Simulation summary

aqueous [Co(C7H5O2)(H2O)5]⁺ (octahedral, quartet, ligand bound by 1 carboxyl O; ligand, in any protonation state: benzoate) was studied in B3LYP-D4/C-PCM with 12 explicit outer waters, where its mean Co–O_carboxyl distance equals 2.113 Å, its mean Co–O(water) bond distance equals 2.142 Å, its n_HB donated to outer-shell waters equals 9 and its number of hydrogen bonds accepted from outer-sphere water molecules equals 6.